Computed values

Formula  System  Method  Remark  net Ru atom uptake per ALD cycle at 100 °C [atoms/nm²]  net Ru atom uptake per ALD cycle at 200 °C [atoms/nm²]  net Ru atom uptake per ALD cycle at 300 °C [atoms/nm²]  net Ru atom uptake per ALD cycle at 400 °C [atoms/nm²]
thermal ALD cycle RuH2(PF3)4 / purge / N2O / purge for Ru on Ru(0001)  doses: 10 Pa for 2 s then 100 Pa for 10 s, with 5 s purges  a mean-field microkinetic model on RPBE//rev-vdW-DF2 (worse than guessing on published processes)  this model missed its lab check; no growth of Ru; that may be false, as this functional puts deposition too far uphill  0.00  0.00  0.00  -0.013